Calculated properties

Ba3CaS4 in Cmmm / WC / hole effective mass (harmonic mean over directions) 0.541 mₑ